Simulation summary

Zr4SeS3 (C2) by HSE03 (remark: doubtful: it includes the strain energy of another functional's geometry) → energy of mixing from ZrS and ZrSe in the I41md structure 17.08 meV/atom
Zr2SeS (No. 7) by r2SCAN+SOC → energy of mixing from ZrS and ZrSe in the I41md structure 24.58 meV/atom